Simulation summary

YCl2F (P63/mmc); r2SCAN+rVV10; density 3.52 g/cm³; energy above competing phases 16 meV/atom; cohesive energy 5.24 eV/atom